amorphous Al2O3 surface bearing 7.2 OH groups per nm², full inhibitor layer of pinacolborane (bound by HBpin + H* → BC6H12O2* + H2), A = 1.11 nm², θ = 2.7 molecules nm⁻² by r2SCAN+rVV10 (remark: one patch of a glass that a learned potential made; the slab has a lower form) -> mean d(B-O) of the bonds to the surface 1.34 Å, mean net Bader charge of the largest adsorbed fragment per molecule 0.80 e, μ_cell(inhibited) − μ_cell(uninhibited), positive for the positive end outward 0.41 e Å